Computed values

interstitial H in a stack of amorphous HfO2 and amorphous SiO2 between TiN(001) electrodes with 1.7 more O per nm², 4.0 Å from the electrode's outer plane at interface 1 (with the amorphous HfO2), in the amorphous HfO2, 8.6×10¹³ per cm²
functional: DFT-r2SCAN
remark: one site in one model; includes a wider rearrangement of the stack; another form of the defect shifts it differently; only its sign was checked against measurements
Δφ_bn (positive if EWF rises): 0.00 eV

B interstitial in a stack of amorphous HfO₂ between two TiN(001) electrodes, 1.3 Å from the electrode's outer plane at interface 1, 8.6×10¹³ per cm²
functional: DFT-HSE06
remark: one site in one model; another form of the defect shifts it differently; only its sign was checked against measurements
Δφ_bn (positive if EWF rises): 0.01 eV

interstitial F in a stack of amorphous SiO₂ between TaN(001) electrodes with 4.0 extra O per nm², 1.7 Å from the electrode's outer plane at interface 1, 8.0×10¹³ per cm²
functional: LAK
remark: one site in one model; only its sign was checked against measurements
Δφ_bn (positive if EWF rises): 0.27 eV